Simulation summary

Task: estimate the r2SCAN ΔSCF on r2SCAN+rVV10 geometries result for an F atom (bonded to C, and to Hf of the surface; one of 2 alike) of intact adsorbed octafluorocyclobutane on pristine monoclinic HfO2(-111) (adsorption density 0.76 nm⁻²) (remark: not checked against measurements).
Answer: F 1s core-level shift (CLS) from the line of F bound to C in gas-phase C4F8 -0.50 eV, initial-state contribution to the fluorine 1s chemical shift from fluorine bonded to carbon in C4F8 vapour 0.93 eV and final-state relaxation contribution to the F 1s chemical shift from fluorine bonded to carbon in the free C4F8 molecule -1.43 eV

Task: estimate the PBEsol ΔSCF on r2SCAN+rVV10 geometries result for an F atom (in C4F6; bonded to C; F-C 1.36 Å; one of 4 alike) of reacted hexafluorobutadiene (inserted into a surface Si-O bond) on dried amorphous SiO2 substrate with exposed, strained silicon sites and 1.4 × 10¹⁴ free OH groups per cm² (adsorption density 0.69 nm⁻²) (remark: not checked against measurements; one small patch, and a learned potential made the glass; the surface is metastable, as it has a lower form; other products may be lower).
Answer: shift in fluorine 1s binding energy from that of fluorine bonded to carbon at a distance of 1.31 Å in C4F6 vapour -1.68 eV

Q: What does r2SCAN ΔSCF on r2SCAN+rVV10 geometries give for an F atom (bonded to Ru of the surface; F-surface Ru 2.01 Å) of reacted ClF3 (split into ClF2 (on Ru) and F (on Ru)) on Ru(0001) with one fcc-bound H atom per top-layer Ru atom (adsorption density 0.99 nm⁻²) (remark: not checked against measurements; other products may be lower)?
A: The F 1s binding energy shift relative to the average over inequivalent F atoms bonded to Cl in gas-phase ClF3, with the adsorbate-free surface's work function added is -6.26 eV, the initial-state part of the F 1s shift (relative to F bonded to Cl in gaseous ClF3, the mean over its unlike such atoms, after adding the adsorbate-free surface's work function) is -2.97 eV and the final-state (screening) part of the F 1s shift (relative to F bonded to Cl in gaseous ClF3, the mean over its unlike such atoms, after adding the adsorbate-free surface's work function) is -3.29 eV.

Task: estimate the r2SCAN ΔSCF on r2SCAN+rVV10 geometries result for an F atom (bonded to Si of the surface; one of 3 alike) of reacted ClF3 (split into Cl (on Si) and 3 × F (on Si)) on clean Si(100)-p(2×2) surface with asymmetric dimers (adsorption density 0.85 nm⁻²) (remark: not checked against measurements; other products may be lower).
Answer: F 1s binding energy shift relative to the average over inequivalent F atoms bonded to Cl in gas-phase ClF3 -2.64 eV, initial-state part of the F 1s shift (relative to F bonded to Cl in gaseous ClF3, the mean over its unlike such atoms) -1.19 eV and final-state (screening) part of the F 1s shift (relative to F bonded to Cl in gaseous ClF3, the mean over its unlike such atoms) -1.45 eV

Q: What does HSE06 ΔSCF on r2SCAN+rVV10 geometries give for an F atom (in F5W; bonded to W; accepting an H bond from O; one of 4 alike) of the adsorbed product of the step O-H* + WF6 → O-WF5* + HF on hydroxylated α-Al2O3(0001) surface with 15.3 bridging OH groups per nm² (adsorption density 0.73 nm⁻²) (remark: not checked against measurements; the product may have lower forms)?
A: The F 1s core-level shift (CLS) from the line of F bound to W in gas-phase WF6 is -3.51 eV.

Q: What does RPBE ΔSCF on r2SCAN+rVV10 geometries give for an F atom (bonded to Si; F-Si 1.61 Å) of intact adsorbed SiF4 on Mo(110), with half a layer of O in threefold hollows (2×1) (coverage 0.89 per nm²) (remark: not checked against measurements; partly dissociated, with a bond stretched by over 18%; at best metastable, as a reacted form is lower)?
A: The F 1s binding energy shift relative to F bonded to Si in gas-phase SiF4 (work function of the adsorbate-free surface added) is -4.00 eV.